Calculated properties

With HSE12, we obtain for the (100) surface of YIrPtSi2 (P4/nmm) (6.1 Å film) a work function of 4.32 eV.
With r²SCAN+rVV10, we obtain for the (100) surface plane of trinickel silicide (Ni3Si) (#139) (3.5-Å-thick slab) a work function of 4.77 eV.
With DFT (LDA), we obtain for neutral interstitial As in As2In4PSb (#82) (cell size N_atoms = 32) (remark: doubtful) a net spin moment of the cell of 0.178 μB and a largest spin moment on one atom of 0.081 μB.
Calculations on a neutral Cs-on-K antisite in Cs3KCl4 (Cmmm) (32-atom cell) with DFT (r2SCAN) yield a mean outward shift of the defect site's first shell of neighbours of 0.178 Å and a largest shift of a host atom of 0.186 Å.
With DFT (LDA), we obtain for InCrO2 (R-3m) a calculated band gap of 0.00 eV.
Calculations on InIrO6Sr2 (#12) with mBEEF yield a density of states within about 0.4 eV of the Fermi level of 0.368 states/eV per atom, a spin polarisation near the Fermi level of -81.21 % and a largest spin moment on one atom of 1.121 μB.
With DFT-PBEsol, we obtain for the (010) surface of CsBeBr3 (Cmc21) (14.2 Å film) (remark: doubtful: the cells may differ in a second way, such as a distortion that only some of them made, so their differences needn't come from the stated change) an ionization energy of 6.38 eV.
Calculations on a N-for-O substitution (site 3 of 3) in lutetium digermanate (Lu2Ge2O7) (#12) (sublattice concentration 1/21) with hybrid DFT (HSE06) yield a substitution energy of 5.08 eV.
Calculations on the (100) surface of CaFeO2Cl (C2/m) (9.4 Å film) with hybrid DFT (HSE06) (remark: not the ground state) yield an electron affinity of 4.70 eV.
With DFT-PBEsol, we obtain for the Mg3N3W(001) surface (#63) (6.6-Å-thick slab) a surface energy of 1.09 J/m2.
Calculations on a Zn-for-Cu substitution in CuKTe (#194) (sublattice concentration 1/8) with DFT (r2SCAN) yield a lattice constant a of 4.453 Å, a lattice constant c of 10.18 Å, a mean distance from the doped site to its 3 nearest neighbours of 2.643 Å and a change in volume per atom of 1.722 %.
With PET-OMat-S (machine-learned potential), we obtain for the Cs2I6Ta(111) surface (#225) (13.1-Å-thick slab) a surface energy of 0.03 J/m2.
Calculations on a neutral La vacancy in FeLaSi3 (#107) (25 atoms per supercell, pure elements as reference) with DFT (r2SCAN) yield a defect formation energy of 4.64 eV.
Calculations on As7P5Te12 (#8) with r²SCAN+D3(BJ) yield a calculated band gap of 0.00 eV.
With SG4, we obtain for a neutral W vacancy (site 3 of 6) in TaNbW14 (Cmmm) (32-atom cell) a density of states within about 0.4 eV of the Fermi level of 0.507 states/eV per atom.
Calculations on a Zn-for-Al substitution (3-fold site) in π-phase Al9FeMg3Si5 (sublattice concentration 1/18) with hybrid DFT (HSE06) yield a density of states within about 0.4 eV of the Fermi level of 0.157 states/eV per atom.
Calculations on the LaRhSn3(100) surface (#107) (4.7-Å-thick slab) with HISS+SOC yield a calculated band gap of 0.00 eV.
With SCAN+rVV10, we obtain for the Pt5RhTa6(001) surface (#71) (5.9-Å-thick slab) a work function of 4.79 eV.
Calculations on Ir3Zr5 (#193) with DFT-PBEsol yield a density of states within about 0.4 eV of the Fermi level of 0.842 states/eV per atom.
Calculations on a Hf-for-Mg substitution in chalcopyrite magnesium germanium diphosphide (sublattice concentration 1/8) with r²SCAN+D3(BJ) (remark: doubtful) yield a net spin moment of the cell of 1.93 μB and a largest spin moment on one atom of 0.510 μB.
Calculations on a neutral O vacancy in Ba2ZrRuO6 (Fm-3m) (30-atom cell, from the pure elements) with DFT-PBEsol yield a defect formation energy of 4.69 eV.
Calculations on Co4Ni2PdPt5 (#1) with SevenNet-l3i5 (machine-learned potential) yield a shear modulus (Hill average) of 65.85 GPa, a Young's modulus (Hill average) of 179.6 GPa, a highest zone-centre vibration of the computed cell of 277.9 cm⁻¹, a Poisson's ratio (Hill average) of 0.363, a longitudinal speed of sound in a polycrystal of 4.567 km/s and a transverse speed of sound in a polycrystal of 2.115 km/s.
With DFT (LDA), we obtain for CsRb2Ag3As2 (R-3m) a volume of 27.9 Å³/atom.
With PET-OMat-S (machine-learned potential), we obtain for GaLaSe2 (#26) a volume of 25.3 Å³/atom.
With DFT-PBEsol, we obtain for the (0001) surface plane of beryllium monoxide (BeO) (#176) (8.3-Å-thick slab) an ionization energy of 7.46 eV.
Calculations on a Fe-for-Ru substitution in La3Ru (#62) (sublattice concentration 1/8) with PET-OMat-S (machine-learned potential) yield a substitution energy of 1.09 eV.
With hybrid DFT (HSE06), we obtain for a Sn-for-Ge substitution (4-fold site) in Ca2Ge2Pt (#12) (sublattice concentration 1/12) a density of states within about 0.4 eV of the Fermi level of 0.324 states/eV per atom.
With DFT-PBEsol, we obtain for a neutral Mg-on-Y antisite in MgLa2Y (C2/m) (32-atom cell, from the pure elements) a defect formation energy of 0.12 eV.
Calculations on a 2D slab of Cl2O2Os (#139) (3-layer-thick film) with rVV10 (remark: doubtful: the cells may be in different spin or electronic states, so their differences needn't come from the stated change) yield a largest spin moment on one atom of 0.000 μB.
Calculations on a neutral H interstitial in SnSiGe2 (Amm2) (32-atom cell) with hybrid DFT (HSE06) yield a calculated widest gap near the Fermi level of 0.395 eV and a calculated gap between filled and empty levels of 0.000 eV.
Calculations on the V4W5(100) surface (#139) (9.2-Å-thick slab) with DFT-PBEsol yield a surface energy of 3.75 J/m2.
With DFT (r2SCAN), we obtain for a neutral Al vacancy (site 2 of 2) in Al3Pt12Ta (#123) (cell size N_atoms = 32) a mean outward shift of the defect site's first shell of neighbours of -0.023 Å and a largest shift of a host atom of 0.135 Å.